First-principles data

Compound & Space group & expt. & Method & Remark & Result \\
\hline
Ni2V2O7 & C2/m & - & r2SCAN+U & - & formation energy per atom -1.9 eV atom⁻¹ \\
Sr3HfV2O9 & C2 & - & r2SCAN+U and HSE06 & signs depend on the cell's orientation & e34 coefficient 1.20 C/m2; e36 coefficient 0.68 C/m2 \\
Ba2Ni7F18 & P-1 & - & r2SCAN+U & - & vibrational Helmholtz energy A_vib at 50 K 50 meV atom⁻¹; vibrational Helmholtz energy A_vib at 100 K 48 meV atom⁻¹; vibrational Helmholtz energy A_vib at 200 K 37 meV atom⁻¹; vibrational Helmholtz energy A_vib at 298 K 16 meV atom⁻¹; vibrational Helmholtz energy A_vib at 600 K -86 meV atom⁻¹; vibrational Helmholtz energy A_vib at 1000 K -278 meV atom⁻¹ \\
C22H12MnO8 & P-1 & - & r2SCAN+rVV10 & - & mean phonon frequency ⟨ω⟩ for Mn atoms 181 cm⁻¹; mean phonon frequency ⟨ω⟩ for H atoms 1666 cm⁻¹; mean phonon frequency ⟨ω⟩ for C atoms 894 cm⁻¹; mean phonon frequency ⟨ω⟩ for O atoms 498 cm⁻¹ \\
NiTa3S6 & P6322 & band gap 0 eV (metallic, no gap) & DFT (r2SCAN) & - & calculated E_gap with SO coupling 0.00 eV \\
RbAgO & I4/mmm & - & DFT (r2SCAN) & without LO-TO splitting & maximum zone-center phonon frequency (no LO-TO splitting) 500 cm⁻¹ \\
Mg3HgS4 & P-43m & - & DFT (r2SCAN) & - & vibrational Helmholtz energy A_vib at 50 K 41 meV atom⁻¹; vibrational Helmholtz energy A_vib at 100 K 37 meV atom⁻¹; vibrational Helmholtz energy A_vib at 200 K 21 meV atom⁻¹; vibrational Helmholtz energy A_vib at 298 K -6 meV atom⁻¹; vibrational Helmholtz energy A_vib at 600 K -127 meV atom⁻¹; vibrational Helmholtz energy A_vib at 1000 K -346 meV atom⁻¹ \\
BaCa2PdO5 & Immm & - & r2SCAN with spin–orbit coupling & The undoped crystal's own electrons and holes change the coefficient by 10 μV/K or more up to 10²⁰ per cm³ at 300 K, up to 10²¹ at 600 K and up to 10²¹ at 900 K, and the second set's often at heavier doping and lower temperature too. Those values, of which some even have their sign reversed, hang on the overlap, and on giving electrons and holes the same relaxation time. r2SCAN can close a real gap. HSE06 gives these bands a gap of 1.29 eV & undoped conductivity σ divided by scattering time τ at 300 K 5.0 ×10¹⁸ per Ω m s; undoped conductivity σ divided by scattering time τ at 600 K 14 ×10¹⁸ per Ω m s; undoped conductivity σ divided by scattering time τ at 900 K 25 ×10¹⁸ per Ω m s \\